Computed values

According to r²SCAN, orthorhombic Nb2Mo2MnBeAlSi (Fmmm) (element: H) has an average binding energy per H atom in the voids of 0.07 eV, a volumetric strain ΔV/V0 due to filling with H of 1.6 % and a hydrogen atoms accommodated per host formula unit of 1. According to the study of adsorption in HSE06+D4 (starting from r2SCAN's structures), the tetragonal Nb3Cu(001) surface (P4/nmm) has a ΔE_O* (HSE06+D4) of -1.49 eV. At the r²SCAN level, tetragonal WP4O12 (I-4) shows a modulus of rigidity of 30 GPa and a Young's modulus (Y) of 78 GPa. According to r2SCAN+rVV10, rhombohedral Cs2Rb6H3O (R-3m) has a mass per unit volume of 2.54 g/cc, a signed distance to the hull of all other phases (positive above) of 66 meV/atom, a cohesive energy of 1.76 eV per atom and a density of states at the Fermi level of 0.26 per eV per atom.